Crystal  Space group  Theory  Computed lowest direct bandgap [eV]
SrZnSi2O6  R-3  DD-r²SCANH  7.613